Relaxed structures from a DFT study of N on B's site in BN (P63/mmc)

They can include metastable forms and reference structures, such as a clean host or a free molecule. Learned potentials proposed many of the starting structures, and made any amorphous part.

A periodic cell (B83N85, charge -1, net moment 1 μB), relaxed in HSE06:
168
Lattice="-8.764 6.5056 -6.661 -8.764 6.5056 6.661 8.764 6.5056 -6.661" pbc="T T T"
N 0.018 11.67 -11.535
N -1.171 13.738 -11.537
N -1.083 12.414 -11.038
B -6.259 9.398 -8.325
B -3.754 9.4 -8.322
B -1.255 9.4 -8.302
B 1.248 9.399 -8.311
B 3.753 9.396 -8.328
N -5.008 10.121 -8.322
N -2.505 10.122 -8.289
N -0.002 10.122 -8.28
N 2.501 10.121 -8.313
B -5.005 11.567 -8.322
B -2.5 11.569 -8.252
N -6.26 12.289 -8.329
N -3.755 12.289 -8.29
B -6.261 13.734 -8.33
B -3.755 13.732 -8.302
N -5.009 14.457 -8.321
N -2.504 14.456 -8.28
B -5.009 15.902 -8.325
N -6.261 16.626 -8.325
B -0.007 11.569 -8.234
B -1.253 13.728 -8.236
N -1.254 12.289 -8.146
B 4.997 5.722 -5.24
N 5.026 7.197 -5.052
N -10.053 15.956 -5.051
N 3.707 5.045 -5.041
N -6.255 5.098 -5.027
N -3.76 5.084 -5.007
N -1.265 5.072 -4.987
N 1.227 5.06 -4.976
B -7.492 5.84 -4.955
B -5.006 5.815 -5.014
B -2.509 5.803 -4.997
B -0.01 5.79 -4.983
B 2.488 5.775 -4.997
N -2.501 7.249 -4.998
N -0.001 7.237 -4.989
N 2.506 7.226 -5.003
N -4.994 7.262 -4.999
B 3.783 7.928 -5.009
B 6.292 7.895 -4.987
B -8.727 7.987 -4.955
B -6.238 7.996 -4.976
B -3.748 7.981 -4.997
B -1.248 7.966 -4.991
B 1.261 7.951 -4.991
N -8.75 9.431 -5.026
N -6.25 9.441 -4.999
N -3.754 9.427 -4.994
N -1.252 9.411 -4.986
N 1.255 9.398 -4.982
N 3.769 9.384 -4.986
B -10.013 10.13 -5.014
B -2.502 10.142 -4.985
B 0.003 10.126 -4.978
B 2.515 10.109 -4.979
B -7.507 10.16 -5.014
B -5.004 10.16 -4.998
N -10.018 11.583 -5.008
N -7.518 11.607 -5.011
N -5.015 11.605 -5
N -2.511 11.586 -4.982
N -0.006 11.57 -4.968
B -8.776 12.327 -5.006
B -6.271 12.334 -5.005
B -3.762 12.317 -4.988
B -1.258 12.3 -4.974
N -1.267 13.745 -4.97
N -8.782 13.777 -5.001
N -6.281 13.782 -5.008
N -3.77 13.762 -4.991
B -10.039 14.513 -5.015
B -7.54 14.517 -5.012
B -5.024 14.491 -5.001
B -2.517 14.475 -4.981
N -5.026 15.935 -5.006
N -7.547 15.97 -5.013
B -8.822 16.715 -4.985
B -6.281 16.666 -5.014
N -7.472 7.281 -4.926
B -2.505 2.888 -1.664
B 0 2.89 -1.659
N -3.758 3.614 -1.667
N -1.253 3.614 -1.663
N 1.252 3.615 -1.663
B -3.758 5.059 -1.664
B -1.253 5.059 -1.667
B 1.252 5.06 -1.669
N -5.01 5.783 -1.657
N -2.505 5.782 -1.672
N -0.001 5.782 -1.67
B -5.008 7.229 -1.66
B -2.505 7.229 -1.677
B -0.002 7.229 -1.674
N -3.757 7.951 -1.681
N -1.253 7.95 -1.683
N 1.251 7.952 -1.671
B -6.258 9.398 -1.663
B -3.754 9.399 -1.687
B -1.256 9.399 -1.683
B 1.248 9.399 -1.667
N -12.52 10.119 -1.662
N -10.017 10.12 -1.652
N -7.513 10.12 -1.663
N -5.009 10.121 -1.686
N -2.504 10.117 -1.707
N -0.001 10.121 -1.672
B -15.026 11.566 -1.661
B -12.521 11.565 -1.668
B -10.017 11.565 -1.666
B -7.512 11.566 -1.675
B -5.006 11.568 -1.692
B -0.006 11.568 -1.662
N -13.772 12.289 -1.665
N -11.269 12.289 -1.669
N -8.766 12.289 -1.672
N -6.263 12.29 -1.69
N -3.76 12.291 -1.711
N -1.251 12.29 -1.684
B -13.772 13.735 -1.666
B -11.269 13.736 -1.67
B -8.766 13.736 -1.67
B -6.262 13.735 -1.682
B -3.757 13.731 -1.684
B -1.253 13.729 -1.661
N -15.024 14.458 -1.66
N -12.52 14.458 -1.667
N -10.018 14.458 -1.663
N -7.515 14.459 -1.671
N -5.011 14.458 -1.684
N -2.505 14.457 -1.671
B -6.264 5.061 -1.638
N -7.514 5.784 -1.604
B -7.513 7.229 -1.618
N -8.765 7.951 -1.605
N -6.26 7.952 -1.647
B -11.268 9.394 -1.648
B -8.764 9.395 -1.642
B -2.505 11.566 -1.635
N -2.65 11.495 1.064
B -2.579 10.16 1.419
N -2.481 2.866 1.649
N -3.806 9.376 1.615
B -5.042 10.11 1.633
B -3.737 3.596 1.659
N -6.263 5.05 1.688
N -3.751 5.051 1.664
B -7.516 5.779 1.693
B -5.01 5.771 1.681
B -2.508 5.799 1.657
N -7.53 7.223 1.696
N -5.028 7.213 1.688
N -2.516 7.244 1.651
B -6.278 7.943 1.69
B -8.778 7.955 1.693
B -3.782 7.953 1.661
N -11.285 9.415 1.674
N -8.787 9.4 1.69
N -6.295 9.384 1.681
B -12.534 10.144 1.66
B -10.031 10.132 1.68
B -7.534 10.119 1.687
N -7.512 5.784 5.003
B -7.513 7.228 5.004
N -8.764 7.952 5.005

A periodic cell (B83N85, charge +1, net moment 1 μB), relaxed in HSE06:
168
Lattice="-8.764 6.5056 -6.661 -8.764 6.5056 6.661 8.764 6.5056 -6.661" pbc="T T T"
N 0 11.564 -11.651
B -1.253 12.288 -11.657
N -1.252 13.733 -11.656
B -6.261 9.372 -8.327
B -3.75 9.372 -8.327
B -1.247 9.354 -8.327
N 1.247 9.379 -8.327
B 3.742 9.354 -8.327
N -5 10.094 -8.327
N -2.477 10.094 -8.327
N 0.052 10.069 -8.327
N 2.442 10.069 -8.327
B -5.006 11.54 -8.327
B -2.498 11.541 -8.327
B 0.021 11.552 -8.327
N -1.235 12.248 -8.327
N -6.26 12.261 -8.327
N -3.747 12.26 -8.327
B -6.262 13.707 -8.327
B -3.753 13.709 -8.327
B -1.247 13.71 -8.327
N -5.006 14.429 -8.327
N -2.497 14.431 -8.327
B -5.01 15.875 -8.327
N -6.263 16.598 -8.327
N -6.26 5.059 -4.99
N -3.756 5.059 -4.994
N -1.252 5.059 -4.997
N 1.252 5.059 -4.999
N 3.755 5.059 -4.997
N 6.26 5.059 -4.994
B -7.512 5.783 -4.997
B -5.007 5.783 -4.996
B -2.504 5.782 -4.996
B 0 5.781 -4.996
B 2.504 5.781 -4.996
B 5.007 5.782 -4.996
N -7.512 7.227 -4.995
N -5.008 7.227 -4.995
N -2.504 7.227 -4.998
N 0 7.227 -5.003
N 2.504 7.227 -5.003
N 5.007 7.227 -4.998
B -1.253 7.95 -4.996
B 1.252 7.95 -4.995
B 3.756 7.95 -4.996
B -8.764 7.951 -4.997
B -6.26 7.951 -4.997
B -3.756 7.951 -4.996
B 6.26 7.951 -4.996
N -8.764 9.396 -4.996
N -6.26 9.396 -4.996
N -3.756 9.396 -4.998
N -1.252 9.396 -5.003
N 1.252 9.396 -5.006
N 3.756 9.396 -5.003
B -10.016 10.119 -4.997
B -7.512 10.118 -4.997
B -5.009 10.119 -4.997
B -2.506 10.119 -4.997
B -0.001 10.119 -4.996
B 2.504 10.119 -4.996
N -10.016 11.564 -4.996
N -7.512 11.564 -4.994
N -5.009 11.564 -4.996
N -2.504 11.564 -4.999
N 0 11.564 -5.003
B -8.764 12.286 -4.997
B -6.26 12.286 -4.997
B -3.757 12.287 -4.997
B -1.253 12.288 -4.997
N -8.764 13.733 -4.99
N -6.26 13.733 -4.99
N -3.757 13.733 -4.995
N -1.252 13.733 -4.998
B -10.017 14.456 -4.997
B -7.512 14.455 -4.997
B -5.008 14.456 -4.997
B -2.504 14.456 -4.997
N -10.016 15.901 -4.99
N -7.512 15.902 -4.986
N -5.008 15.901 -4.99
B -8.765 16.625 -4.997
B -6.26 16.625 -4.997
B -2.519 2.866 -1.666
B -0.008 2.866 -1.666
N -3.792 3.589 -1.666
N -1.269 3.589 -1.666
N 1.247 3.588 -1.666
B -6.29 5.047 -1.666
B -3.771 5.035 -1.666
B -1.263 5.034 -1.666
B 1.247 5.034 -1.666
N -5.034 5.742 -1.666
N -7.517 5.769 -1.666
N -2.522 5.755 -1.666
N -0.009 5.755 -1.666
B -7.517 7.227 -1.666
B -5.022 7.204 -1.666
B -2.516 7.204 -1.666
B -0.007 7.201 -1.666
N -8.766 7.937 -1.666
N -6.267 7.937 -1.666
N -3.772 7.925 -1.666
N -1.263 7.924 -1.666
N 1.247 7.923 -1.666
B -11.266 9.376 -1.666
B -8.767 9.388 -1.666
B -6.266 9.388 -1.666
B -3.767 9.376 -1.666
B -1.259 9.37 -1.666
B 1.247 9.369 -1.666
N -12.52 10.095 -1.666
N -10.015 10.111 -1.666
N -7.517 10.115 -1.666
N -5.019 10.111 -1.666
N -2.514 10.095 -1.666
N -0.006 10.093 -1.666
B -15.028 11.539 -1.666
B -12.525 11.539 -1.666
B -2.508 11.539 -1.666
B -0.005 11.539 -1.666
B -10.018 11.557 -1.666
B -7.517 11.558 -1.666
B -5.016 11.557 -1.666
N -13.774 12.264 -1.666
N -11.27 12.269 -1.666
N -8.758 12.299 -1.666
N -6.275 12.299 -1.666
N -3.763 12.269 -1.666
N -1.259 12.264 -1.666
B -13.779 13.708 -1.666
B -11.284 13.706 -1.666
B -8.784 13.735 -1.666
B -6.249 13.735 -1.666
B -3.749 13.706 -1.666
B -1.255 13.708 -1.666
N -15.027 14.433 -1.666
N -12.521 14.435 -1.666
N -10.021 14.437 -1.666
N -5.012 14.437 -1.666
N -2.512 14.435 -1.666
N -7.517 14.504 -1.666
N -2.504 2.89 1.663
B -3.755 3.614 1.664
N -6.26 5.059 1.658
N -3.756 5.059 1.662
B -7.512 5.783 1.665
B -5.007 5.783 1.664
B -2.504 5.782 1.664
N -7.512 7.227 1.663
N -5.008 7.227 1.663
N -2.504 7.227 1.666
B -8.764 7.951 1.665
B -6.26 7.951 1.665
B -3.756 7.951 1.665
N -11.268 9.396 1.666
N -8.764 9.396 1.664
N -6.26 9.396 1.664
N -3.756 9.396 1.666
B -12.519 10.119 1.665
B -10.016 10.119 1.665
B -7.512 10.118 1.665
B -5.009 10.119 1.665
B -2.506 10.119 1.665
N -7.517 5.757 4.995
B -7.517 7.203 4.995
N -8.77 7.927 4.995

A periodic cell (B83N85, charge +2), relaxed in HSE06:
168
Lattice="-8.764 6.5056 -6.661 -8.764 6.5056 6.661 8.764 6.5056 -6.661" pbc="T T T"
N 0.004 11.583 -11.657
B -1.254 12.317 -11.657
N -1.243 13.759 -11.657
B -6.261 9.396 -8.326
B -3.756 9.396 -8.326
B -1.252 9.396 -8.327
B 1.25 9.397 -8.331
B 3.756 9.398 -8.332
N -5.008 10.12 -8.32
N -2.504 10.12 -8.323
N 0 10.119 -8.331
N 2.504 10.119 -8.344
B -5.008 11.562 -8.322
B -2.502 11.563 -8.322
B 0.001 11.565 -8.325
N -6.26 12.288 -8.308
N -3.756 12.288 -8.308
N -1.252 12.288 -8.319
B -6.262 13.732 -8.32
B -3.754 13.732 -8.32
B -1.25 13.733 -8.321
N -5.008 14.456 -8.294
N -2.505 14.456 -8.307
B -5.008 15.904 -8.321
N -6.26 16.625 -8.309
N -6.244 5.037 -4.996
N -3.764 5.037 -4.996
N -1.248 5.077 -4.996
N 1.255 5.085 -4.996
N 3.76 5.086 -4.997
N 6.265 5.085 -4.996
B -7.51 5.788 -4.996
B -5.004 5.784 -4.996
B -2.498 5.788 -4.996
B 0.01 5.811 -4.996
B 2.509 5.811 -4.997
B 5.011 5.811 -4.997
N -7.502 7.23 -4.996
N -5.004 7.222 -4.996
N -2.506 7.23 -4.996
N -0.001 7.253 -4.996
N 2.506 7.257 -4.996
N 5.014 7.257 -4.996
B -6.256 7.95 -4.996
B -3.752 7.95 -4.996
B -8.755 7.968 -4.996
B -1.253 7.968 -4.996
B 1.254 7.979 -4.996
B 3.76 7.981 -4.996
B 6.266 7.979 -4.996
N -8.746 9.421 -4.996
N -6.253 9.402 -4.996
N -3.755 9.402 -4.996
N -1.262 9.421 -4.996
N 1.248 9.426 -4.996
N 3.76 9.427 -4.996
B -10.004 10.143 -4.996
B -7.498 10.134 -4.996
B -5.004 10.099 -4.996
B -2.51 10.134 -4.996
B -0.004 10.143 -4.996
B 2.505 10.148 -4.996
N -9.993 11.594 -4.996
N -7.48 11.607 -4.996
N -5.004 11.569 -4.996
N -2.528 11.607 -4.996
N -0.015 11.594 -4.996
B -8.751 12.31 -4.996
B -6.227 12.275 -4.996
B -3.782 12.275 -4.996
B -1.257 12.31 -4.996
N -8.721 13.759 -4.996
N -6.16 13.802 -4.996
N -3.848 13.802 -4.996
N -1.287 13.76 -4.996
B -10.006 14.483 -4.996
B -7.516 14.51 -4.996
N -5.004 14.47 -4.996
B -2.492 14.51 -4.996
N -5.004 15.806 -4.996
N -10.011 15.923 -4.996
N -7.513 15.921 -4.996
B -6.292 16.627 -4.996
B -8.786 16.658 -4.996
B -2.503 2.892 -1.67
B 0 2.89 -1.666
N -3.757 3.614 -1.683
N -1.253 3.614 -1.671
N 1.251 3.614 -1.662
B -6.26 5.062 -1.668
B -3.756 5.062 -1.668
B -1.254 5.06 -1.664
B 1.249 5.058 -1.661
N -7.512 5.783 -1.668
N -5.008 5.783 -1.673
N -2.505 5.783 -1.668
N -0.001 5.782 -1.658
B -7.511 7.229 -1.664
B -5.008 7.229 -1.665
B -2.505 7.229 -1.664
B -0.003 7.227 -1.661
N -8.764 7.951 -1.661
N -6.26 7.951 -1.667
N -3.756 7.951 -1.667
N -1.252 7.951 -1.661
B -11.267 9.397 -1.661
B -8.764 9.396 -1.665
B -6.261 9.396 -1.666
B -3.756 9.396 -1.666
B -1.252 9.396 -1.665
B 1.25 9.397 -1.661
N -10.017 10.119 -1.66
N -7.513 10.12 -1.669
N -5.008 10.12 -1.672
N -2.504 10.12 -1.669
N 0 10.119 -1.661
B -15.024 11.568 -1.663
B -12.52 11.568 -1.663
B -10.018 11.565 -1.666
B -7.515 11.563 -1.67
B -5.008 11.562 -1.67
B -2.502 11.563 -1.67
B 0.001 11.565 -1.667
N -13.772 12.288 -1.658
N -11.269 12.288 -1.663
N -8.765 12.288 -1.673
N -6.26 12.288 -1.684
N -3.756 12.288 -1.684
N -1.252 12.288 -1.673
B -13.772 13.735 -1.666
B -11.269 13.734 -1.667
B -8.767 13.733 -1.67
B -6.262 13.732 -1.672
B -3.754 13.732 -1.672
B -1.25 13.733 -1.671
N -15.024 14.457 -1.664
N -12.52 14.457 -1.664
N -10.016 14.456 -1.67
N -7.512 14.456 -1.684
N -5.008 14.456 -1.698
N -2.505 14.456 -1.684
N 1.252 7.951 -1.647
N -12.521 10.119 -1.647
N -2.492 2.92 1.665
B -3.749 3.643 1.665
N -6.262 5.089 1.665
N -3.746 5.089 1.665
B -7.514 5.808 1.664
B -5.004 5.81 1.664
B -2.494 5.808 1.664
N -7.522 7.254 1.664
N -5.004 7.255 1.664
N -2.486 7.254 1.664
B -8.766 7.977 1.664
B -6.258 7.977 1.664
B -3.75 7.977 1.664
N -11.259 9.416 1.665
N -8.761 9.418 1.664
N -6.257 9.421 1.664
N -3.751 9.421 1.664
B -12.48 10.121 1.665
B -7.501 10.147 1.664
B -5.004 10.146 1.664
B -2.508 10.147 1.664
B -9.986 10.153 1.665
N -7.512 5.783 4.998
B -7.511 7.229 4.994
N -8.764 7.951 4.991

A periodic cell (B83N85, charge +2), relaxed in HSE06:
168
Lattice="-8.764 6.5056 -6.661 -8.764 6.5056 6.661 8.764 6.5056 -6.661" pbc="T T T"
B -1.254 12.29 -11.653
N -1.252 13.734 -11.654
N 0 11.565 -11.638
B -1.264 9.343 -8.328
B 3.76 9.343 -8.328
B -6.261 9.371 -8.326
B -3.754 9.37 -8.327
N 1.248 9.383 -8.328
N -4.998 10.094 -8.326
N -2.469 10.094 -8.327
N 0.092 10.051 -8.328
N 2.404 10.051 -8.328
B -5.006 11.539 -8.326
B -2.499 11.543 -8.327
B 0.026 11.578 -8.328
N -1.228 12.246 -8.327
N -6.258 12.259 -8.326
N -3.741 12.259 -8.327
B -6.261 13.705 -8.326
B -3.752 13.71 -8.327
B -1.246 13.719 -8.328
N -5.004 14.427 -8.327
N -2.494 14.432 -8.327
B -5.01 15.874 -8.327
N -6.262 16.596 -8.326
N -6.259 5.06 -4.977
N -3.755 5.06 -4.989
N -1.251 5.06 -5
N 1.253 5.06 -5.005
N 3.756 5.06 -5
N 6.26 5.06 -4.989
B -7.511 5.785 -4.991
B -5.005 5.785 -4.992
B -2.502 5.783 -4.996
B 0.001 5.78 -5
B 2.504 5.78 -5
B 5.007 5.783 -4.996
N -7.511 7.228 -4.989
N -5.007 7.228 -4.992
N -2.503 7.229 -5.002
N 0.001 7.229 -5.016
N 2.504 7.229 -5.016
N 5.008 7.229 -5.002
B 1.253 7.949 -5.003
B -8.764 7.952 -4.996
B -6.259 7.952 -4.996
B -3.756 7.952 -4.997
B -1.253 7.951 -5.002
B 3.758 7.951 -5.002
B 6.261 7.952 -4.998
N -8.763 9.396 -4.994
N -6.259 9.396 -4.994
N -3.755 9.397 -5.001
N -1.251 9.397 -5.016
N 1.253 9.397 -5.03
N 3.756 9.397 -5.017
B -10.015 10.119 -4.998
B -7.511 10.118 -4.996
B -5.008 10.119 -4.997
B -2.506 10.121 -5.002
B -0.001 10.121 -5.004
B 2.507 10.121 -5.005
N -10.015 11.565 -4.994
N -7.511 11.565 -4.989
N -5.008 11.565 -4.993
N -2.504 11.566 -5.004
N 0 11.565 -5.016
B -8.763 12.286 -4.993
B -6.26 12.286 -4.993
B -3.757 12.288 -4.997
B -1.254 12.29 -5.001
N -8.763 13.734 -4.978
N -6.26 13.734 -4.977
N -3.756 13.734 -4.991
N -1.252 13.734 -5.001
B -10.017 14.456 -4.992
B -7.511 14.455 -4.99
B -5.006 14.456 -4.991
B -2.503 14.458 -4.996
N -10.015 15.903 -4.977
N -7.511 15.903 -4.963
N -5.008 15.903 -4.977
B -8.765 16.627 -4.989
B -6.258 16.627 -4.989
B -2.514 2.865 -1.666
B -0.006 2.865 -1.665
N -3.799 3.588 -1.666
N -1.27 3.588 -1.665
N 1.248 3.587 -1.665
B -3.769 5.038 -1.666
B -1.262 5.034 -1.666
B 1.248 5.032 -1.665
B -6.293 5.072 -1.667
N -5.04 5.741 -1.667
N -7.516 5.778 -1.667
N -2.527 5.754 -1.666
N -0.01 5.753 -1.665
B -7.516 7.249 -1.667
B -5.022 7.213 -1.667
B -2.516 7.205 -1.666
B -0.007 7.199 -1.666
N -8.765 7.945 -1.667
N -6.267 7.945 -1.667
N -3.774 7.927 -1.666
N -1.264 7.922 -1.666
N 1.248 7.921 -1.666
B -11.267 9.379 -1.666
B -8.768 9.398 -1.667
B -6.264 9.398 -1.667
B -3.765 9.379 -1.666
B -1.258 9.368 -1.666
B 1.248 9.367 -1.666
N -12.519 10.094 -1.666
N -10.014 10.118 -1.667
N -7.516 10.126 -1.667
N -5.018 10.118 -1.667
N -2.513 10.094 -1.666
N -0.006 10.091 -1.666
B -15.029 11.536 -1.665
B -12.529 11.537 -1.666
B -2.502 11.537 -1.666
B -0.003 11.536 -1.665
B -10.022 11.559 -1.667
B -7.516 11.564 -1.667
B -5.01 11.559 -1.667
N -13.775 12.263 -1.665
N -11.272 12.27 -1.666
N -8.756 12.311 -1.667
N -6.276 12.311 -1.667
N -3.76 12.27 -1.666
N -1.257 12.263 -1.666
B -13.783 13.706 -1.665
B -11.298 13.7 -1.666
B -8.804 13.732 -1.667
B -6.228 13.732 -1.667
B -3.734 13.7 -1.666
B -1.248 13.706 -1.665
N -15.027 14.432 -1.665
N -12.523 14.435 -1.666
N -10.025 14.438 -1.667
N -5.007 14.438 -1.667
N -2.509 14.435 -1.666
N -7.516 14.552 -1.667
N -6.259 5.06 1.645
N -2.504 2.891 1.66
B -3.753 3.615 1.659
N -3.755 5.06 1.656
B -7.511 5.785 1.659
B -5.005 5.785 1.659
B -2.502 5.783 1.663
N -7.511 7.228 1.657
N -5.007 7.228 1.66
N -2.503 7.229 1.669
B -8.764 7.952 1.664
B -6.259 7.952 1.663
B -3.756 7.952 1.665
N -11.268 9.397 1.669
N -8.763 9.396 1.662
N -6.259 9.396 1.662
N -3.755 9.397 1.668
B -12.517 10.121 1.67
B -10.015 10.119 1.666
B -7.511 10.118 1.664
B -5.008 10.119 1.665
B -2.506 10.121 1.669
N -7.516 5.756 4.996
B -7.516 7.201 4.996
N -8.769 7.926 4.996

A periodic cell (B83N85, charge +1, net moment 1 μB), relaxed in HSE06:
168
Lattice="-8.764 6.5056 -6.661 -8.764 6.5056 6.661 8.764 6.5056 -6.661" pbc="T T T"
N -0.054 11.611 -11.653
N -1.249 12.301 -11.653
N -1.249 13.682 -11.654
B -6.261 9.394 -8.323
B -3.758 9.393 -8.323
B -1.253 9.392 -8.322
B 1.252 9.393 -8.323
B 3.756 9.394 -8.324
N -5.009 10.117 -8.325
N -2.505 10.117 -8.329
N -0.001 10.117 -8.329
N 2.503 10.117 -8.325
B -5.01 11.562 -8.323
B -2.506 11.562 -8.322
B 0 11.562 -8.322
N -6.261 12.285 -8.324
N -3.757 12.285 -8.329
N -1.253 12.285 -8.332
B -6.261 13.731 -8.323
B -3.758 13.731 -8.322
B -1.253 13.731 -8.321
N -5.009 14.454 -8.324
N -2.505 14.454 -8.329
B -5.008 15.899 -8.322
N -6.261 16.622 -8.32
N -6.288 5.08 -4.993
N -3.765 5.08 -4.992
N -1.249 5.081 -4.992
N 1.268 5.08 -4.992
N 3.79 5.08 -4.993
N 6.32 5.105 -4.992
B -7.518 5.82 -4.993
B -5.015 5.803 -4.992
B -2.504 5.803 -4.992
B 0.007 5.803 -4.992
B 2.518 5.803 -4.992
B 5.02 5.82 -4.992
N -7.508 7.244 -4.993
N -5.008 7.246 -4.992
N -2.502 7.248 -4.992
N 0.005 7.248 -4.992
N 2.511 7.246 -4.992
N 5.01 7.244 -4.993
B -8.745 7.945 -4.993
B 6.247 7.945 -4.993
B -6.246 7.974 -4.992
B -3.751 7.972 -4.992
B -1.249 7.972 -4.992
B 1.253 7.972 -4.992
B 3.748 7.974 -4.992
N -8.771 9.381 -4.992
N -6.259 9.411 -4.992
N -3.755 9.417 -4.992
N -1.249 9.417 -4.992
N 1.257 9.417 -4.992
N 3.762 9.411 -4.992
B -10.013 10.122 -4.993
B -7.512 10.123 -4.992
B -5.004 10.141 -4.992
B -2.501 10.142 -4.992
B 0.003 10.141 -4.992
B 2.507 10.141 -4.992
N -10.013 11.565 -4.992
N -7.515 11.569 -4.992
N -5.01 11.586 -4.992
N -2.503 11.587 -4.992
N 0.005 11.587 -4.992
B -8.762 12.292 -4.992
B -6.263 12.304 -4.992
B -3.756 12.31 -4.992
B -1.249 12.311 -4.992
N -8.764 13.743 -4.992
N -6.269 13.755 -4.992
N -3.759 13.757 -4.992
N -1.249 13.757 -4.992
B -10.013 14.453 -4.992
B -7.519 14.476 -4.992
B -5.012 14.477 -4.992
B -2.503 14.479 -4.992
N -10.013 15.911 -4.992
N -7.53 15.938 -4.992
N -5.018 15.925 -4.993
B -8.786 16.634 -4.992
B -6.267 16.645 -4.993
B -2.505 2.889 -1.662
B -0.001 2.889 -1.662
N -3.757 3.611 -1.661
N -1.253 3.611 -1.659
N 1.251 3.611 -1.661
B -6.26 5.056 -1.662
B -3.757 5.057 -1.663
B -1.253 5.057 -1.663
B 1.251 5.057 -1.663
N -7.513 5.78 -1.668
N -5.009 5.78 -1.663
N -2.505 5.78 -1.661
N -0.001 5.78 -1.661
B -7.512 7.226 -1.661
B -5.009 7.225 -1.662
B -2.505 7.225 -1.663
B -0.001 7.225 -1.663
N -8.765 7.948 -1.668
N -6.261 7.948 -1.663
N -3.757 7.948 -1.66
N -1.253 7.948 -1.66
N 1.251 7.948 -1.66
B -11.269 9.395 -1.661
B -8.765 9.395 -1.661
B -6.261 9.394 -1.661
B -3.758 9.393 -1.661
B -1.253 9.392 -1.662
B 1.252 9.393 -1.661
N -12.521 10.117 -1.663
N -10.017 10.117 -1.664
N -7.513 10.117 -1.663
N -5.009 10.117 -1.659
N -2.505 10.117 -1.655
N -0.001 10.117 -1.655
B -15.024 11.562 -1.661
B -12.521 11.562 -1.661
B -10.017 11.563 -1.661
B -7.513 11.562 -1.661
B -5.01 11.562 -1.661
B -2.506 11.562 -1.662
B 0 11.562 -1.662
N -13.773 12.285 -1.66
N -11.269 12.285 -1.662
N -8.765 12.285 -1.662
N -6.261 12.285 -1.66
N -3.757 12.285 -1.656
N -1.253 12.285 -1.652
B -13.773 13.731 -1.662
B -11.269 13.73 -1.661
B -8.765 13.73 -1.661
B -6.261 13.731 -1.662
B -3.758 13.731 -1.662
B -1.253 13.731 -1.663
N -15.025 14.454 -1.66
N -12.521 14.454 -1.663
N -10.017 14.454 -1.663
N -7.513 14.454 -1.663
N -5.009 14.454 -1.66
N -2.505 14.454 -1.656
N -2.49 2.876 1.668
B -3.75 3.618 1.669
N -6.252 5.08 1.669
N -3.747 5.063 1.669
B -7.506 5.805 1.669
B -4.998 5.798 1.669
B -2.5 5.787 1.669
N -4.993 7.249 1.669
N -2.498 7.238 1.669
N -7.503 7.251 1.669
B -8.758 7.974 1.669
B -6.25 7.971 1.669
B -3.743 7.97 1.669
N -11.269 9.42 1.669
N -8.756 9.42 1.669
N -6.243 9.42 1.669
N -3.731 9.432 1.669
B -12.523 10.14 1.669
B -10.013 10.141 1.669
B -7.503 10.14 1.669
B -4.995 10.14 1.668
B -2.476 10.128 1.669
N -7.513 5.78 5.006
B -7.512 7.226 4.999
N -8.765 7.948 5.006
